Calculated properties

formula, symmetry, system, functional, surface energy γ [J/m²]
Sc₃SbTe₂, "R3̄m, No. 166", (011̄5) facet, GGA-PBEsol, 0.78